{"formula": "Mg14CdZnO16", "sg": "Pmmm, No. 47", "xc": "DFT (r2SCAN)", "⟨V_Bader⟩(Mg) [Å³]": 4.5, "⟨V_Bader⟩(Cd) [Å³]": 12.2, "⟨V_Bader⟩(Zn) [Å³]": 8.3, "⟨V_Bader⟩(O) [Å³]": 14.0}
{"formula": "CaMg4Si2", "sg": "P42/mnm, No. 136", "xc": "DFT (r2SCAN)", "magnitude of C_Q(Mg) [MHz]": 3.62, "highest nuclear quadrupole resonance frequency of magnesium [MHz]": 0.968, "Si-site V_zz [×10²¹ V/m²]": -1.75, "(V_xx − V_yy)/V_zz at the Si site": 0.83}